Calculated properties

[DD-r²SCAN] monoclinic HfO2 in P21/c, interstitial Ru, net spin 0 μB at charge 0 and 1 μB at charge -1, in a metastable form at charge -1 (remark: one charge is never the lowest (negative U); from an extrapolated curve; such barriers missed their lab check, and real ones can be far lower): classical barrier for electron capture at charge state 0 (configuration-coordinate diagram) = 0.00 eV